DFT results

[DFT (r2SCAN)] yttrium oxyfluoride (P4/n): ρ = 5.06 g/cc, energy above the lowest-energy combination of other phases = 33 meV per atom, E_coh per atom = 6.77 eV/atom; vs measured: YOF (rhombohedral, R-3m): density 5.23 g/cm³ (powder, X-ray density, X-ray diffraction)
[DFT (PBEsol)] Al₆Zn₈Cu₃Ca₂ (R3̄m): ρ = 5.36 g/cc, density of states at the Fermi level = 0.23 per eV per atom
[DFT (r2SCAN)] InCsSb₃As (Pnma): ρ = 5.24 g/cc, energy above the lowest-energy combination of other phases = -14 meV per atom, E_coh per atom = 2.64 eV/atom
[DFT (r2SCAN)] NbHf₂CoS₆ (R3̄): ρ = 6.15 g/cc, energy above the lowest-energy combination of other phases = 92 meV per atom, E_coh per atom = 5.55 eV/atom, density of states at the Fermi level = 0.28 per eV per atom
[r²SCAN+U] MoZnO₂ (P4₂/mmc): ρ = 6.14 g/cc, energy above the lowest-energy combination of other phases = 148 meV per atom
[DFT (r2SCAN)] WTe7O24 (P-1): ρ = 6.38 g/cc, energy above the lowest-energy combination of other phases = 18 meV per atom, E_coh per atom = 3.96 eV/atom
[DFT (r2SCAN)] Nb₃C₂N (P6₃/mmc): ρ = 7.82 g/cc, energy above the lowest-energy combination of other phases = 72 meV per atom, E_coh per atom = 7.36 eV/atom, density of states at the Fermi level = 0.41 per eV per atom
[DFT (r2SCAN)] HfNb4Mo (Pmma): ρ = 9.84 g/cc, energy above the lowest-energy combination of other phases = 36 meV per atom, E_coh per atom = 6.30 eV/atom, density of states at the Fermi level = 1.27 per eV per atom
[DFT (r2SCAN)] NaCl-type neodymium monoxide: ρ = 8.37 g/cc, density of states at the Fermi level = 0.387 per eV per atom
[DFT (PBEsol)] Th5Sn3B (P63/mcm): ρ = 10.42 g/cc, energy above the lowest-energy combination of other phases = 17 meV per atom, density of states at the Fermi level = 0.89 per eV per atom
[DFT (r2SCAN)] Re₂Mo₁₀ThPbSe₄S₁₂ (P1̄): ρ = 7.11 g/cc, energy above the lowest-energy combination of other phases = 19 meV per atom, E_coh per atom = 5.08 eV/atom
[r²SCAN+rVV10] W3Si4O8S6 (P-62m): ρ = 4.88 g/cc, energy above the lowest-energy combination of other phases = 42 meV per atom, E_coh per atom = 6.18 eV/atom
[DFT (r2SCAN)] AlTi₂HfB₈ (P6/mmm): ρ = 6.05 g/cc, energy above the lowest-energy combination of other phases = 48 meV per atom, E_coh per atom = 6.53 eV/atom, density of states at the Fermi level = 0.18 per eV per atom
[r²SCAN+U] V₂ThSrO₈ (P2₁/c): ρ = 5.54 g/cc, energy above the lowest-energy combination of other phases = 12 meV per atom
[r²SCAN+rVV10] HgMg₂Se₃ (Cc): ρ = 4.99 g/cc, energy above the lowest-energy combination of other phases = 33 meV per atom, E_coh per atom = 3.11 eV/atom
[r²SCAN+rVV10] TeSe₂ (C2/m): ρ = 5.64 g/cc, energy above the lowest-energy combination of other phases = 23 meV per atom, E_coh per atom = 2.63 eV/atom
[DFT (r2SCAN)] Al₃Li (I4/mmm): ρ = 2.27 g/cc, energy above the lowest-energy combination of other phases = 31 meV per atom, E_coh per atom = 3.15 eV/atom, density of states at the Fermi level = 0.31 per eV per atom
[DFT (r2SCAN)] SiB4O8 (C2): ρ = 3.14 g/cc, energy above the lowest-energy combination of other phases = 55 meV per atom, E_coh per atom = 6.61 eV/atom
[r²SCAN+rVV10] ordered Mg₀.₇₅Zn₀.₂₅O (Cm): ρ = 3.58 g/cc, energy above the lowest-energy combination of other phases = 98 meV per atom, E_coh per atom = 4.90 eV/atom
[DFT (r2SCAN)] Fe₄MnY (F4̄3m): ρ = 6.79 g/cc, energy above the lowest-energy combination of other phases = 116 meV per atom, E_coh per atom = 4.25 eV/atom, density of states at the Fermi level = 1.16 per eV per atom
[DFT (r2SCAN)] MgCo2O4 (P2/m): ρ = 5.29 g/cc, energy above the lowest-energy combination of other phases = 90 meV per atom, E_coh per atom = 4.97 eV/atom
[DFT (r2SCAN)] M'-type yttrium tantalate: ρ = 7.53 g/cc, energy above the lowest-energy combination of other phases = -67 meV per atom, E_coh per atom = 7.47 eV/atom; vs measured: YTaO4 (M' monoclinic, P2/c): density 7.55 g/cm³ (lightly doped phosphor)
[DFT (r2SCAN)] CaIn4Pb5 (Cmmm): ρ = 8.83 g/cc, energy above the lowest-energy combination of other phases = 40 meV per atom, E_coh per atom = 2.71 eV/atom, density of states at the Fermi level = 0.44 per eV per atom
[DFT (r2SCAN)] Pb₃LuLa₄Ge (C2/m): ρ = 8.18 g/cc, E_coh per atom = 4.42 eV/atom, density of states at the Fermi level = 0.366 per eV per atom
[DFT (r2SCAN)] ReB (P6₃/mmc): ρ = 15.61 g/cc, E_coh per atom = 6.81 eV/atom, density of states at the Fermi level = 0.538 per eV per atom
[DFT (r2SCAN)] LuErH₂O₂ (P4̄m2): ρ = 9.04 g/cc, energy above the lowest-energy combination of other phases = -6 meV per atom
[r²SCAN+rVV10] ZnCuAgSiTe₄ (I4̄): ρ = 5.81 g/cc, energy above the lowest-energy combination of other phases = 3 meV per atom, E_coh per atom = 3.18 eV/atom
[DFT (r2SCAN)] LiAl5S8 (P4332): ρ = 2.64 g/cc, energy above the lowest-energy combination of other phases = 27 meV per atom, E_coh per atom = 4.37 eV/atom; vs measured: Li0.5Al2.5S4 (alloy, spinel, Fd-3m): density 2.65 g/cm³ (X-ray density)
[DFT (r2SCAN)] La2Lu(BO3)3 (P21/c): ρ = 5.87 g/cc, energy above the lowest-energy combination of other phases = 28 meV per atom, E_coh per atom = 7.07 eV/atom
[DFT (r2SCAN)] ordered Mg₂.₅Zn₀.₅Sb₂ (Pm): ρ = 4.41 g/cc, energy above the lowest-energy combination of other phases = 21 meV per atom, E_coh per atom = 2.43 eV/atom
[DFT (r2SCAN)] Al₃Y₆LiS₁₄ (P3): ρ = 3.60 g/cc, energy above the lowest-energy combination of other phases = 20 meV per atom, E_coh per atom = 5.27 eV/atom
[DFT (r2SCAN)] Rh₅CsS₈ (C2/m): ρ = 5.60 g/cc, energy above the lowest-energy combination of other phases = -5 meV per atom, E_coh per atom = 4.39 eV/atom